{"compound": "adsorbed HCl splitting into Cl* and H* on the Al/Rh-terminated RhAl (110) facet precovered with 8.9 O per nm²", "system": "lateral cell area: 1.01 nm²", "method": "harmonic transition-state theory on r2SCAN+rVV10//rev-vdW-DF2", "remark": "the same calculation in rev-vdW-DF2 missed its lab check on clean surfaces' barriers; the saddle has no imaginary mode on a rigid slab; the surface itself rearranges; may include a further rebuilding of the surface; any barrier to entering the layer is left out", "log₁₀ of the reaction probability per gas-surface collision at 300 °C, without blocking by the layer": 0.0}
{"compound": "reaction Cu(hfac)(cod)* → Cu(hfac)* + cod* on Al-terminated θ-CuAl2(001) precovered with 13.7 H per nm²", "system": "1.83 nm² cell, cod: 1,5-cyclooctadiene, hfac: hexafluoroacetylacetonate", "method": "harmonic transition-state theory on rev-vdW-DF2", "remark": "this method missed its lab check on clean surfaces' barriers; the barrier may be too high, as the path starts above the reactants' lowest state; the surface itself rearranges; the layer rearranges into a higher form than its reference, and a lower one may exist; may include a further rebuilding of the surface; the path may rise further; any barrier to entering the layer is left out; only an estimate, as no saddle converged; may be too fast, as any rise to the separated fragments isn't counted; further bonds break past the saddle", "log₁₀ of the reaction probability per gas-surface collision at 300 °C, without blocking by the layer": 0.0}